First-principles data

* hydroxyl-covered wurtzite-type ZnO(0001) bearing 5.6 bridge-bonded OH groups per square nanometer, O atom (in ClMoO2; bonded to Mo) of the adsorbed product of the step O-H* + MoO2Cl2 → O-MoO2Cl* + HCl, adsorbed at a surface density of 0.92 × 10¹⁴ per cm²: r²SCAN ΔSCF on r²SCAN+rVV10 geometries (remark: not checked against measurements; the slab has an unscreened polarization field; the product may have lower forms) initial-state component of the O 1s binding energy shift with respect to O bound to Mo in gaseous MoO2Cl2 -2.99 eV
* hydrogen interstitial (H_i) in amorphous In-Ga oxide with In:Ga = 1:2: r²SCAN + transition-state theory (remark: a learned potential made the glass; the activation energy is too high, to judge by measurements) sample-to-sample standard deviation of the diffusion activation energy, charge +1, 100–400 °C 0.17 eV
* dissociation of adsorbed cyclo[C(CCH2)CHCH(O)CHCHCH] into cyclo[C(CCH)CHCH(O)CHCHCH]* and H* on Mo(111): harmonic transition-state theory on r²SCAN+rVV10//rev-vdW-DF2 (remark: the same calculation in rev-vdW-DF2 missed its lab check on barriers) log10 of the rate constant of the forward reaction in s⁻¹ at 200 °C 11.3, log10 of the rate constant of the forward reaction in s⁻¹ at 300 °C 11.7, log10 of the rate constant of the forward reaction in s⁻¹ at 400 °C 12.0, 300 °C reverse rate constant per site at unit coverages, log10(k/s⁻¹) 6.2
* hole-induced peroxide defect (self-trapped holes, net charge +2) in amorphous In-Ga-Zn oxide of atomic ratio In:Ga:Zn = 2:1:1, on atoms up to a few Å from an O site at the VB top, whose original bonds measured 1.98 Å to Zn and 2.15, 2.17 and 2.32 Å to In: HSE06 (remark: a learned potential made the glass; not checked against measurements, and a related check on crystals missed; a single hole may be bound too weakly; one site in one model; a lower form of another sort isn't counted) U_eff -1.22 eV